First-principles data

With r2SCAN+rVV10, we obtain for an unsupported (011) nanosheet comprising 8 cationic layers of m-HfO2 (P21/c) (pristine surfaces, ε_biaxial = -3%) (remark: the same calculation in HSE06 missed its lab check; the k-mesh can miss a band edge) an ionisation energy from the bulk band edge (mean of both faces) of 7.65 eV.
With HSE06 on r2SCAN+rVV10 geometries, we obtain for a freestanding ZrO2 membrane with (001) faces and 6 cation layers, derived from the polar oIII polymorph (Pca2_1) (polar c axis, 1×2 supercell, 1 OH⁻ adsorbed on the positive surface and as many H⁺ on the negative surface per 53 Å² cell) (remark: not checked against measurements; sensitive to the arrangement of H; the k-mesh can miss a band edge) an ionization potential of the positively poled surface of 8.78 eV, an IE of the P⁻ face of 7.47 eV, an electron affinity χ of the positively poled surface of 3.73 eV, an EA (negative polar face) of 2.42 eV and a calculated E_gap (counting any surface states) of 5.0 eV.
Calculations on a t-Hf0.5Zr0.5O2 (101) slab in vacuum (P42/nmc, 5 cation layers) (Miller indices referred to a 3.6 × 3.6 × 5.2 Å cell, alternating Hf and Zr planes, 1 NH3 adsorbed per 45 Å² cell on each surface) with one-shot HSE06 on r2SCAN+rVV10 orbitals and geometries (remark: not checked against measurements; it may have no barrier to the lower form; sensitive to the arrangement of H; only metastable; the k-mesh can miss a band edge) yield an IP (surface with the higher vacuum level) of 6.54 eV, an ionization potential (IP) at the face with the lower vacuum level of 6.35 eV, an electron affinity (E_vac − EC), higher-E_vac face of 0.93 eV, an electron affinity χ at the face with the lower vacuum level of 0.73 eV and a calculated E_gap (counting any surface states) of 5.6 eV.